Simulation summary

When interstitial Sr in SrCaF4 (R-3m) is calculated with r2SCAN with HSE06 band edges (remark: further charges may be stable), the charge-state transition level (2+/1+) referenced to the VBM is 7.92 eV, the charge-state transition level (2+/1+) under the CBM is 1.12 eV, the charge-state transition level (1+/0) referenced to the VBM is 8.44 eV and the charge-state transition level (1+/0) under the CBM is 0.60 eV. When N on O's site next to N on O's site in α-Al2O3 (R-3c) is calculated with PBE0, the E_b (> 0 is attractive) for (N_O–N_O)^•• from N_O^• + N_O^• is 2.88 eV, the E_b (> 0 is attractive) for (N_O–N_O)^• from N_O^× + N_O^• is 2.04 eV, the E_b (> 0 is attractive) for (N_O–N_O)^× from N_O^× + N_O^× is 0.97 eV, the E_b (> 0 is attractive) for (N_O–N_O)′ from N_O′ + N_O^× is 0.31 eV and the E_b (> 0 is attractive) for (N_O–N_O)′′ from N_O′ + N_O′ is -0.45 eV. We ran DD-RSH-CAM on a vacancy on the O sublattice (V_O) in rhombohedral Bi2O6ZnZr (R3) (site 9b at 0.1 0.73 0.28) (remark: further charges may be stable) and found that its charge-state transition level (2+/0) referenced to the VBM is 3.14 eV, its charge-state transition level (2+/0) under the CBM is 1.71 eV, its charge-state transition level (0/2-) referenced to the VBM is 3.61 eV and its charge-state transition level (0/2-) under the CBM is 1.24 eV. When a (001)-oriented monoclinic Ag2S2Se2SnSr surface (C2) (terminated by half a plane of Sr over Se, Ag and SnS) is calculated with r2SCAN+rVV10, the half the trace of the surface stress tensor (tensile positive) is 0.3 N/m.